Computed values

transition-state theory on r2SCAN+rVV10 gives a single Mo adatom on Al(111) under 3% of biaxial tension (remark: not checked against measurements; functionals disagree on its spin; the prefactor is assumed, and may be tenfold off; only a scale, as the barrier is under 3 kT) a Γ_ex per path for adatom exchange with a surface atom at 400 °C of 5.9e+11 s⁻¹.